Compound & Space group & Case & Theory & Result \\
\hline
WVS4 & P-6m2 & +1% [1-100] uniaxial strain & PBE+D3(BJ) & mean atomic volume 17.0 Å³ per atom \\
CoCl2 & - & sheet, +2.4% biaxial strain in its plane & DFT-r2SCAN & conduction band minimum below the vacuum level 5.41 eV \\
TiNb7N8 & Cmmm & - & WC & DOS within ~0.4 eV of EF 0.449 states/eV per atom \\
Ga5AlN6 & R3 & +1.6% uniaxial strain along [0001] & DFT-PBE & hole effective mass mh* harmonically averaged over directions 0.464 m₀; elastic strain energy 2.981 meV/atom; uniaxial stress (tension positive) 5.272 GPa \\